Relaxed structures from a DFT study of these cases:
- an As vacancy with added 2 H near the interface of Al2O3 on Ga-terminated GaAs(001)
- an As vacancy near the interface of Al2O3 on Ga-terminated GaAs(001)

They can include metastable forms and reference structures, such as a clean host or a free molecule. Learned potentials proposed many of the starting structures, and made any amorphous part.

A periodic cell (Al56As47Ga56H4O95, charge +1), relaxed in HSE06:
258
Lattice="11.3358 0 0 0 11.3358 0 -0.0466 0.1965 31.2178" pbc="T T T"
Ga 8.646 8.69 0.141
Ga 8.148 2.732 0.244
O 1.729 4.087 0.226
Ga 2.551 8.817 0.225
Ga 5.779 5.485 0.321
Ga 0.111 11.248 0.306
Ga 5.246 0.463 0.474
Ga 2.841 2.897 0.968
As 9.792 4.283 1.375
As 1.234 7.144 1.462
As 7.044 7.257 1.471
As 4.079 10.049 1.697
As 9.869 10.048 1.73
As 1.312 1.329 1.908
As 6.942 1.453 1.862
As 4.348 4.432 1.953
Ga 8.433 5.73 2.902
Ga 11.192 2.957 2.981
Ga 2.665 5.834 3.024
Ga 11.266 8.521 3.041
Ga 5.582 8.59 2.987
Ga 8.421 0.032 3.185
Ga 5.676 2.952 3.324
Ga 2.758 11.337 3.287
As 1.299 4.338 4.439
As 9.818 7.111 4.435
As 9.817 1.553 4.498
As 4.133 7.216 4.453
As 6.966 9.944 4.516
As 4.175 1.496 4.606
As 7.109 4.425 4.558
As 1.291 9.912 4.572
Ga 11.226 0.086 5.898
Ga 2.703 2.934 5.924
Ga 11.239 5.736 5.891
Ga 5.558 5.786 5.88
Ga 8.407 8.52 5.891
Ga 5.591 0.055 5.969
Ga 8.444 2.944 5.965
Ga 2.75 8.564 5.965
As 1.302 1.49 7.345
As 7.008 1.504 7.346
As 4.154 4.35 7.311
As 1.314 7.142 7.346
As 6.969 7.16 7.349
As 9.815 9.978 7.3
As 9.852 4.344 7.374
As 4.149 9.994 7.378
Ga 8.428 0.065 8.726
Ga 5.551 2.907 8.732
Ga 2.749 5.748 8.749
Ga 11.232 8.584 8.745
Ga 2.72 0.076 8.775
Ga 11.233 2.9 8.775
Ga 8.399 5.749 8.759
Ga 5.559 8.573 8.778
As 1.327 4.329 10.147
As 7.006 10.009 10.146
As 4.145 1.495 10.179
As 9.822 1.452 10.194
As 6.976 4.314 10.159
As 4.127 7.173 10.203
As 9.804 7.187 10.182
As 1.305 9.981 10.209
Ga 11.249 5.75 11.542
Ga 11.258 0.078 11.643
Ga 2.696 2.905 11.567
Ga 8.373 2.874 11.565
Ga 5.584 5.755 11.566
Ga 8.361 8.594 11.595
Ga 5.559 11.361 11.553
Ga 2.705 8.571 11.666
As 9.867 4.267 12.912
As 4.105 4.351 12.923
As 6.88 1.5 13.032
As 6.956 7.188 12.994
As 4.202 9.977 13.019
As 1.341 1.508 13.067
As 1.246 7.122 13.072
As 9.809 9.972 13.093
Ga 8.491 5.751 14.215
Ga 8.614 0.378 14.276
Ga 2.881 0.138 14.418
Ga 5.395 2.948 14.402
Ga 2.758 5.712 14.427
Ga 11.261 2.977 14.458
Ga 5.545 8.545 14.523
Ga 11.274 8.613 14.558
H 6.521 9.414 15.372
As 6.915 4.468 15.51
As 1.566 9.975 15.785
As 1.424 4.244 15.928
As 9.824 6.959 15.867
As 3.981 7.198 15.878
As 4.106 1.623 16.011
As 9.816 1.618 15.985
H 7.058 11.035 16.617
Ga 0.17 0.138 16.999
Ga 8.175 3.198 17.039
Ga 5.503 5.745 17.04
Ga 5.92 0.561 17.24
Ga 0.301 5.937 17.245
Ga 2.37 2.678 17.628
Ga 2.677 8.574 17.669
Ga 8.53 6.484 17.871
O 0.969 7.638 17.885
O 6.987 2.088 18.018
H 4.944 4.615 18.012
O 6.709 6.859 18.027
O 1.26 1.188 18.188
O 8.843 4.526 18.258
O 11.177 10.28 18.421
O 4.384 8.351 18.624
O 4.853 11.238 18.627
Al 11.13 8.569 18.836
O 0.036 5.113 18.891
O 2.801 3.86 19.022
O 9.596 7.573 19.045
O 2.38 9.955 19.174
Al 5.845 7.577 19.525
Al 1.131 11.235 19.532
Al 7.338 2.355 19.719
Al 10.053 4.073 19.651
Al 4.073 9.694 19.779
O 9.081 2.425 20.034
Al 5.122 0.745 20.089
Al 4.358 4.053 20.083
Al 1.403 4.775 20.127
O 6.385 3.801 20.186
O 4.938 6.023 20.238
O 6.838 0.751 20.347
O 0.296 3.206 20.339
O 1.917 6.62 20.306
O 6.079 9.31 20.415
O 7.349 6.933 20.456
O 0.028 8.644 20.619
O 4.335 2.221 20.67
Al 8.909 7.662 20.703
O 10.86 11.358 20.668
O 9.036 4.958 20.903
Al 7.206 5.233 20.888
O 1.841 0.869 20.977
O 8.77 9.387 21.046
Al 3.495 6.685 21.066
Al 9.708 1.244 21.188
O 3.879 8.425 21.156
Al 7.332 10.478 21.18
O 4.236 10.995 21.16
O 3.079 4.659 21.288
Al 0.614 7.11 21.425
Al 0.884 2.209 21.62
O 0.286 5.339 21.618
Al 10.419 9.887 21.552
Al 3.357 1.191 21.828
O 8.564 0.324 22.113
O 9.891 7.163 22.137
Al 5.039 9.264 22.259
Al 10.008 5.279 22.43
O 10.712 1.904 22.514
O 6.77 5.241 22.589
O 2.166 2.719 22.78
O 6.492 10.34 22.807
O 3.562 6.564 22.929
Al 2.998 4.462 23.042
O 1.069 7.691 23.037
O 6.055 7.88 23.051
O 6.677 2.132 23.253
O 9.017 3.871 23.319
O 10.786 9.755 23.271
O 4.002 0.847 23.441
Al 5.387 6.198 23.368
Al 7.23 3.81 23.547
O 4.641 4.385 23.635
O 3.742 9.402 23.599
Al 7.684 0.342 23.703
Al 10.677 7.61 23.838
Al 2.659 7.926 23.816
Al 9.838 2.45 23.955
O 10.671 5.814 24.044
Al 7.163 8.838 24.113
O 1.498 0.684 24.248
Al 5.351 1.606 24.273
Al 3.094 10.894 24.445
O 2.033 4.414 24.546
O 8.288 10.175 24.495
Al 0.393 10.663 24.465
Al 1.541 2.555 24.598
O 8.773 7.798 24.704
O 8.771 1.379 24.795
O 11.157 3.062 24.917
O 1.784 9.689 25.006
O 5.301 6.292 25.109
O 6.448 0.477 25.178
O 6.818 4.221 25.182
Al 5.017 4.452 25.435
Al 10.861 4.771 25.403
O 4.689 2.639 25.509
O 2.316 7.176 25.477
O 11.033 8.204 25.544
Al 9.492 9.384 25.5
O 6.14 8.956 25.634
O 10.617 10.78 25.815
O 4.006 11.399 25.915
Al 2.235 5.446 26.009
Al 1.34 8.472 26.229
O 9.388 5.127 26.323
Al 7.802 1.138 26.39
O 2.023 2.285 26.357
Al 5.861 7.338 26.369
Al 5.657 10.526 26.369
Al 8.95 7.096 26.505
Al 3.703 1.726 26.591
O 3.741 4.857 26.638
Al 7.611 4.563 26.741
O 0.622 5.201 26.725
O 7.339 6.503 26.848
O 7.921 2.764 27.012
O 8.879 8.913 27.087
Al 10.539 11.084 27.546
O 4.605 7.237 27.59
O 6.691 11.487 27.585
O 2.082 9.022 27.748
O 9.077 0.682 27.777
Al 0.854 2.295 27.76
O 6.021 4.519 27.779
O 4.819 9.84 27.834
O 0.694 0.554 28.015
O 10.661 3.156 27.971
O 9.956 6.916 27.975
Al 10.39 5.168 28.081
O 4.336 1.666 28.208
Al 4.48 5.54 28.256
Al 9.004 2.634 28.404
Al 3.734 8.541 28.388
O 11.006 9.695 28.499
O 8.586 4.505 28.696
Al 9.656 8.546 28.756
Al 4.802 11.305 28.769
Al 1.413 10.351 28.915
O 1.854 2.839 29.099
O 2.987 5.403 29.078
Al 7.678 11.448 29.198
Al 6.916 4.844 29.273
O 3.007 11.289 29.284
Al 3.12 1.715 29.521
O 0.069 5.328 29.572
O 5.645 6.003 29.726
O 8.413 9.839 29.696
Al 1.693 4.577 29.772
O 8.277 1.84 29.855
O 3.501 8.493 30.061
O 5.995 11.445 30.065
H 10.753 0.956 30.388
O 9.765 7.716 30.451
O 1.159 10.142 30.695
O 6.899 4.221 30.907
O 3.918 1.961 31.044
Ga 10.837 6.25 31.126

A periodic cell (Al56As47Ga56H4O95, net moment 1 μB), relaxed in HSE06:
258
Lattice="11.3358 0 0 0 11.3358 0 -0.0466 0.1965 31.2178" pbc="T T T"
O 1.795 4.113 0.214
Ga 8.689 8.687 0.157
Ga 2.609 8.818 0.236
Ga 8.186 2.748 0.278
Ga 5.813 5.505 0.337
Ga 0.156 11.247 0.311
Ga 5.285 0.477 0.495
Ga 2.883 2.909 0.964
As 9.831 4.301 1.391
As 1.274 7.157 1.472
As 7.078 7.273 1.488
As 4.115 10.065 1.713
As 9.906 10.059 1.733
As 1.346 1.348 1.903
As 6.973 1.468 1.886
As 4.379 4.444 1.96
Ga 8.466 5.747 2.92
Ga 11.225 2.969 2.993
Ga 2.695 5.842 3.032
Ga 11.3 8.535 3.047
Ga 5.617 8.609 3.004
Ga 8.456 0.042 3.191
Ga 2.784 0.022 3.295
Ga 5.703 2.971 3.34
As 1.326 4.355 4.447
As 9.849 7.135 4.444
As 9.843 1.566 4.499
As 4.157 7.23 4.451
As 6.999 9.966 4.527
As 4.198 1.517 4.613
As 7.133 4.446 4.569
As 1.313 9.932 4.574
Ga 11.245 0.101 5.908
Ga 2.726 2.952 5.937
Ga 5.576 5.809 5.892
Ga 11.26 5.752 5.9
Ga 8.437 8.545 5.908
Ga 5.618 0.08 5.978
Ga 8.466 2.955 5.966
Ga 2.77 8.574 5.96
As 1.319 1.505 7.342
As 4.169 4.376 7.321
As 1.334 7.163 7.347
As 6.986 7.189 7.345
As 9.832 10.009 7.32
As 7.026 1.534 7.356
As 9.865 4.359 7.366
As 4.172 10.003 7.356
Ga 8.398 5.756 8.749
Ga 2.739 0.073 8.751
Ga 8.437 0.101 8.756
Ga 5.572 2.945 8.753
Ga 11.241 2.914 8.77
Ga 2.756 5.77 8.766
Ga 5.581 8.607 8.779
Ga 11.251 8.6 8.758
As 4.159 1.489 10.141
As 1.32 4.347 10.141
As 9.824 1.512 10.204
As 6.982 4.361 10.186
As 4.16 7.198 10.198
As 9.796 7.189 10.151
As 1.334 10.006 10.199
As 6.997 10.046 10.159
Ga 2.707 2.89 11.509
Ga 11.218 5.758 11.541
Ga 5.606 0.128 11.592
Ga 11.25 0.091 11.616
Ga 8.375 2.929 11.615
Ga 5.582 5.8 11.62
Ga 8.385 8.62 11.569
Ga 2.738 8.583 11.653
As 4.114 4.29 12.892
As 1.318 1.558 13.01
As 9.812 4.364 12.986
As 1.264 7.127 13.003
As 4.215 10.043 13.027
As 9.813 9.993 12.974
As 6.954 1.552 13.065
As 7.009 7.228 13.051
Ga 2.563 5.49 14.297
Ga 2.827 0.195 14.376
Ga 5.468 3.008 14.44
Ga 11.183 2.954 14.437
Ga 8.514 5.852 14.438
Ga 11.12 8.504 14.429
Ga 8.35 11.341 14.384
Ga 5.482 8.522 14.488
H 7.41 10.436 15.254
As 3.949 6.925 15.632
As 1.355 10.035 15.564
As 6.898 4.539 15.722
As 9.765 1.461 15.77
As 4.08 1.627 15.967
As 1.224 4.293 15.98
As 9.664 7.311 15.989
Ga 8.129 2.862 16.897
Ga 2.519 8.391 16.907
Ga 0.087 0.154 16.996
Ga 5.631 9.08 17.098
Ga 5.495 5.931 17.243
Ga 5.709 0.336 17.3
Ga 0.025 6.09 17.303
Ga 2.324 2.686 17.569
O 6.93 1.71 17.914
O 1.065 7.668 17.864
O 3.909 8.986 17.982
O 6.108 7.532 18.137
O 1.21 1.241 18.152
H 4.853 4.953 18.3
H 9.445 7.817 18.26
O 8.639 3.642 18.472
O 11.066 10.451 18.475
O 4.571 11.328 18.796
O 11.232 5.07 18.884
Al 0.357 8.858 19.011
O 2.816 3.735 19.059
O 9.971 7.886 19.074
Al 7.519 2.383 19.518
O 1.922 9.958 19.479
Al 3.662 9.811 19.555
Al 0.957 11.446 19.595
Al 9.973 3.864 19.672
Al 6.02 7.698 19.947
Al 1.322 4.735 20.045
Al 4.385 3.747 20.13
O 6.333 3.719 20.103
Al 5.239 0.618 20.242
O 9.118 2.27 20.311
O 0.301 3.151 20.31
O 1.956 6.525 20.325
O 7.603 6.911 20.315
O 6.947 0.706 20.36
O 6.295 9.384 20.529
O 5.293 6.128 20.579
Al 9.119 7.677 20.641
O 4.119 8.342 20.688
O 4.4 2.077 20.81
Al 7.152 5.236 20.81
O 0.166 8.599 20.795
O 10.902 11.313 20.842
O 9.042 4.851 20.9
O 1.837 0.974 20.987
Al 3.601 6.573 21.002
O 8.886 9.344 21.198
O 4.18 10.862 21.208
O 3.289 4.639 21.263
Al 7.495 10.509 21.278
Al 9.764 1.167 21.404
Al 0.659 7.006 21.511
Al 0.912 2.298 21.679
O 0.381 5.209 21.671
Al 10.536 9.807 21.679
Al 3.34 1.103 21.865
O 10.013 7.061 22.103
Al 5.035 9.35 22.083
O 8.624 0.264 22.289
Al 10.027 5.197 22.41
O 10.811 1.898 22.644
O 6.877 5.232 22.574
O 2.218 2.744 22.818
O 3.602 6.614 22.85
O 6.06 7.922 22.939
O 6.491 10.383 22.868
Al 3.052 4.45 23.017
O 1.105 7.601 23.12
Al 5.453 6.21 23.246
O 6.734 2.111 23.297
O 4.053 0.802 23.449
O 9.073 3.824 23.373
O 3.71 9.371 23.446
O 10.832 9.701 23.406
Al 7.29 3.801 23.535
O 4.7 4.402 23.581
Al 7.71 0.361 23.806
Al 2.704 7.885 23.825
Al 10.71 7.535 23.906
Al 7.077 8.945 24.032
Al 9.897 2.44 24.06
O 10.704 5.741 24.052
O 1.574 0.664 24.271
Al 5.385 1.597 24.276
Al 3.156 10.851 24.435
Al 0.474 10.646 24.536
Al 1.607 2.561 24.628
O 2.121 4.42 24.56
O 8.279 10.156 24.558
O 8.911 7.771 24.703
O 8.822 1.371 24.892
O 11.229 3.048 25.005
O 5.356 6.313 25.011
O 1.873 9.666 25.049
O 6.477 0.505 25.244
O 6.848 4.198 25.182
Al 5.052 4.471 25.359
Al 10.916 4.762 25.447
O 4.68 2.648 25.468
O 2.421 7.164 25.504
Al 9.548 9.365 25.477
O 11.121 8.153 25.614
O 6.115 8.966 25.593
O 10.667 10.765 25.851
O 4.054 11.374 25.917
Al 2.31 5.438 26.03
Al 5.895 7.328 26.306
Al 1.419 8.437 26.261
O 2.078 2.277 26.384
O 9.437 5.102 26.368
Al 5.7 10.525 26.394
Al 7.841 1.15 26.46
Al 9.006 7.101 26.503
Al 3.754 1.711 26.587
O 3.845 4.872 26.625
Al 7.638 4.566 26.731
O 0.695 5.205 26.746
O 7.38 6.503 26.79
O 7.965 2.78 27.07
O 8.933 8.914 27.087
O 4.68 7.24 27.576
Al 10.572 11.068 27.577
O 6.731 11.484 27.631
O 9.119 0.681 27.828
Al 0.898 2.289 27.776
O 6.108 4.531 27.823
O 2.144 9.005 27.782
O 4.877 9.836 27.859
O 0.735 0.546 28.031
O 10.712 3.153 28.01
O 9.967 6.907 28.003
Al 10.413 5.166 28.123
O 4.395 1.662 28.202
Al 4.567 5.544 28.252
Al 3.804 8.526 28.407
Al 9.055 2.65 28.457
O 11.052 9.687 28.531
O 8.671 4.509 28.785
Al 9.694 8.541 28.765
Al 4.867 11.307 28.787
Al 1.466 10.348 28.927
O 3.057 5.403 29.049
O 1.909 2.844 29.104
Al 7.731 11.452 29.237
Al 6.991 4.862 29.314
O 3.063 11.293 29.289
Al 3.177 1.72 29.518
O 0.133 5.35 29.581
O 5.711 6.028 29.742
O 8.453 9.834 29.712
Al 1.756 4.592 29.759
O 8.321 1.844 29.899
O 3.572 8.479 30.084
O 6.043 11.449 30.096
H 10.797 0.941 30.382
O 9.808 7.717 30.469
O 1.22 10.146 30.708
O 6.93 4.231 30.943
O 3.965 1.973 31.045
Ga 10.89 6.256 31.139

A periodic cell (Al56As47Ga56H4O95, charge -1), relaxed in HSE06:
258
Lattice="11.3358 0 0 0 11.3358 0 -0.0466 0.1965 31.2178" pbc="T T T"
O 1.79 4.107 0.205
Ga 8.686 8.685 0.154
Ga 2.611 8.815 0.233
Ga 8.184 2.746 0.281
Ga 5.811 5.503 0.338
Ga 0.157 11.243 0.311
Ga 5.28 0.475 0.495
Ga 2.877 2.906 0.965
As 9.829 4.297 1.39
As 1.273 7.154 1.47
As 7.076 7.269 1.489
As 4.112 10.06 1.713
As 9.904 10.054 1.731
As 1.343 1.343 1.906
As 6.969 1.463 1.886
As 4.375 4.439 1.96
Ga 8.461 5.738 2.926
Ga 11.217 2.959 3
Ga 2.688 5.833 3.038
Ga 5.61 8.6 3.009
Ga 11.294 8.526 3.051
Ga 8.448 0.031 3.195
Ga 5.694 2.96 3.345
Ga 2.777 11.348 3.3
As 1.318 4.344 4.449
As 9.842 7.124 4.447
As 9.834 1.554 4.502
As 4.15 7.218 4.454
As 6.992 9.954 4.528
As 4.19 1.505 4.617
As 7.124 4.435 4.572
As 1.306 9.92 4.577
Ga 11.232 0.085 5.918
Ga 2.713 2.937 5.947
Ga 11.249 5.737 5.91
Ga 5.563 5.793 5.902
Ga 8.425 8.529 5.918
Ga 5.606 0.062 5.987
Ga 8.452 2.937 5.975
Ga 2.759 8.558 5.969
As 1.306 1.488 7.347
As 4.156 4.358 7.328
As 9.819 9.992 7.327
As 7.014 1.514 7.362
As 9.852 4.341 7.37
As 1.322 7.146 7.353
As 6.973 7.172 7.351
As 4.16 9.983 7.362
Ga 8.419 0.077 8.773
Ga 5.554 2.919 8.767
Ga 11.224 2.895 8.783
Ga 8.379 5.732 8.763
Ga 2.742 5.752 8.782
Ga 5.565 8.585 8.798
Ga 11.235 8.578 8.773
Ga 2.721 11.384 8.764
As 4.141 1.46 10.149
As 1.302 4.326 10.149
As 9.808 1.49 10.212
As 6.959 4.337 10.193
As 4.144 7.174 10.211
As 9.777 7.165 10.157
As 1.321 9.976 10.208
As 6.978 10.024 10.173
Ga 2.688 2.862 11.521
Ga 5.568 0.086 11.622
Ga 8.348 2.903 11.628
Ga 11.197 5.735 11.558
Ga 5.563 5.774 11.646
Ga 8.357 8.582 11.589
Ga 11.237 11.4 11.626
Ga 2.735 8.567 11.686
As 4.087 4.258 12.904
As 1.304 1.526 13.021
As 9.786 4.337 12.996
As 1.251 7.092 13.012
As 9.793 9.969 12.973
As 6.923 1.529 13.074
As 6.968 7.207 13.062
As 4.217 9.984 13.064
Ga 2.525 5.434 14.332
Ga 2.841 0.176 14.388
Ga 11.139 2.903 14.445
Ga 8.481 5.839 14.442
Ga 11.114 8.489 14.428
Ga 8.303 11.296 14.389
Ga 5.429 2.977 14.471
Ga 5.556 8.539 14.62
H 7.342 10.325 15.167
As 3.918 6.875 15.582
As 1.347 10.019 15.559
As 6.863 4.531 15.735
As 9.713 1.417 15.784
As 4.111 1.56 16.01
As 1.172 4.237 15.982
As 9.654 7.298 15.988
Ga 8.108 2.869 16.908
Ga 2.551 8.363 16.87
Ga 0.077 0.137 16.989
Ga 5.727 9.118 17.039
Ga 5.445 5.957 17.241
Ga 0.032 6.086 17.287
Ga 5.817 0.252 17.358
Ga 2.34 2.657 17.542
O 1.082 7.66 17.85
O 3.939 9.018 17.911
O 6.914 1.758 17.954
O 1.197 1.234 18.145
O 6.107 7.541 18.133
H 9.468 7.806 18.256
H 4.858 4.986 18.365
O 8.654 3.661 18.474
O 11.067 10.442 18.479
O 4.533 11.365 18.81
O 11.238 5.087 18.889
O 2.801 3.726 19.047
Al 0.381 8.852 18.996
O 9.992 7.885 19.071
Al 7.521 2.418 19.53
Al 3.675 9.828 19.48
O 1.932 9.958 19.465
Al 0.965 11.444 19.581
Al 9.982 3.884 19.669
Al 6.045 7.725 19.927
Al 1.334 4.74 20.025
Al 4.382 3.753 20.096
O 6.341 3.752 20.12
Al 5.239 0.638 20.235
O 9.115 2.297 20.329
O 0.3 3.162 20.312
O 1.965 6.54 20.316
O 7.626 6.933 20.306
O 6.949 0.721 20.373
O 6.306 9.398 20.542
O 5.327 6.182 20.636
Al 9.142 7.693 20.635
O 4.115 8.373 20.654
O 4.408 2.1 20.813
Al 7.161 5.267 20.814
O 0.176 8.609 20.791
O 10.91 11.33 20.837
O 9.055 4.871 20.906
O 1.846 0.977 20.984
Al 3.613 6.603 20.983
O 3.31 4.662 21.237
O 8.897 9.36 21.196
O 4.199 10.888 21.227
Al 7.503 10.528 21.273
Al 9.772 1.182 21.4
Al 0.673 7.018 21.504
Al 0.92 2.301 21.668
O 0.402 5.221 21.674
Al 10.549 9.822 21.67
Al 3.354 1.109 21.854
Al 5.026 9.377 22.05
O 10.03 7.074 22.106
O 8.638 0.276 22.291
Al 10.046 5.21 22.405
O 10.823 1.905 22.645
O 6.905 5.258 22.584
O 2.219 2.766 22.806
O 3.603 6.631 22.836
O 6.051 7.953 22.933
O 6.493 10.416 22.871
Al 3.058 4.467 22.989
O 1.115 7.617 23.118
Al 5.46 6.232 23.209
O 6.751 2.129 23.299
O 9.089 3.836 23.38
O 3.711 9.391 23.44
O 10.841 9.721 23.401
O 4.051 0.831 23.456
Al 7.307 3.82 23.531
O 4.706 4.415 23.558
Al 7.719 0.375 23.802
Al 2.716 7.898 23.812
Al 10.726 7.541 23.906
Al 7.039 8.993 24.015
Al 9.909 2.447 24.057
O 10.724 5.747 24.053
O 1.578 0.682 24.269
Al 5.395 1.619 24.268
Al 3.162 10.872 24.429
O 2.139 4.435 24.548
Al 0.48 10.662 24.533
Al 1.618 2.578 24.614
O 8.277 10.158 24.555
O 8.95 7.766 24.712
O 8.832 1.38 24.894
O 11.24 3.056 25.007
O 5.359 6.329 24.986
O 1.883 9.694 25.055
O 6.483 0.522 25.244
O 6.85 4.21 25.177
Al 5.053 4.491 25.331
Al 10.923 4.769 25.447
O 4.69 2.667 25.464
O 2.438 7.181 25.496
Al 9.557 9.369 25.467
O 11.145 8.172 25.613
O 6.107 8.984 25.59
O 10.667 10.777 25.845
O 4.06 11.389 25.917
Al 2.32 5.453 26.014
Al 5.896 7.337 26.287
Al 1.438 8.455 26.253
O 2.087 2.293 26.376
O 9.443 5.105 26.371
Al 5.699 10.542 26.392
Al 7.846 1.161 26.457
Al 9.012 7.109 26.495
Al 3.763 1.729 26.58
O 3.857 4.892 26.615
Al 7.638 4.575 26.724
O 0.708 5.214 26.74
O 7.382 6.513 26.776
O 7.97 2.791 27.071
O 8.941 8.925 27.083
O 4.691 7.25 27.571
Al 10.574 11.073 27.57
O 6.731 11.498 27.631
O 9.121 0.688 27.826
Al 0.903 2.297 27.762
O 6.121 4.54 27.827
O 2.152 9.014 27.783
O 4.882 9.848 27.859
O 0.738 0.553 28.022
O 10.717 3.159 28.006
O 9.969 6.914 27.999
Al 10.415 5.173 28.122
O 4.398 1.675 28.2
Al 4.58 5.552 28.246
Al 3.813 8.536 28.405
Al 9.06 2.658 28.458
O 11.056 9.697 28.532
O 8.683 4.515 28.798
Al 9.697 8.549 28.76
Al 4.871 11.32 28.782
Al 1.469 10.356 28.922
O 1.911 2.85 29.094
O 3.076 5.396 29.054
Al 7.733 11.458 29.235
Al 7 4.868 29.318
O 3.066 11.302 29.282
Al 3.177 1.727 29.512
O 0.142 5.36 29.574
O 5.723 6.039 29.743
O 8.453 9.838 29.71
Al 1.763 4.596 29.752
O 8.325 1.847 29.898
O 3.577 8.479 30.081
O 6.044 11.455 30.095
H 10.803 0.938 30.381
O 9.808 7.719 30.463
O 1.226 10.149 30.703
O 6.925 4.226 30.942
O 3.961 1.973 31.043
Ga 10.891 6.256 31.137
